At the LAK on r²SCAN geometries level, an In atom (bonded to 5 O; to 6 O without the defect; 2.52 Å from the defect) at an O vacancy holding one H (charge +1; as H on metal; the missing O was bonded to 1 In, 1 Ga and 1 Zn; nearest metals Ga at 2.0 Å, Zn at 2.0 Å, In at 2.5 Å, Zn at 3.2 Å and In at 3.4 Å) in InGaZnO<sub>4</sub> in the amorphous phase (remark: such values missed their lab check, which had only other elements; a learned potential made the glass) shows a quadrupole coupling C_Q of ¹¹⁵In of -153 MHz.
At the HSE06 on r²SCAN geometries level, InAs (space group F-43m) doped with Ge to 1.1×10²¹ cm⁻³ (6.25% substitution of As) (ordered neutral dopants, r2SCAN+rVV10 lattice parameters of the pristine host, spin-orbit coupling neglected) (remark: not checked against measurements) shows a band velocity relative to the undoped band's (corrected for the array's band folding, at the Fermi surface) of 1.05, a spectral weight kept by the unfolded band (at the Fermi surface) of 76 %, a share of the band on Ge (at the Fermi surface) of 13 % and a share of the band on the replaced atom before doping (at the Fermi surface) of 4.6 %.
According to rev-vdW-DF2, an ordered monolayer of the carboxylic acid C19H38O2 (R-COOH → RCOO* + H*, R = octadecyl, H* on a surface anion) on clean monoclinic HfO<sub>2</sub>(001) (Γ = 2.53 molecules nm⁻², 2/cell) (remark: not checked against measurements; includes a rearrangement of the surface) has a reaction energy per molecule (from the uncoated surface and the gas, negative if favourable) of -3.89 eV and a reaction energy per area (from the uncoated surface and the gas, negative if favourable) of -9.8 eV/nm².
According to PBE0-D3(BJ)//ωB97X-D3(BJ), dissociative electron attachment to gas-phase NbCl<sub>4</sub> yielding NbCl<sub>3</sub>⁻ + Cl (remark: not checked against measurements) has a thermochemical threshold energy at 0 K of 2.01 eV.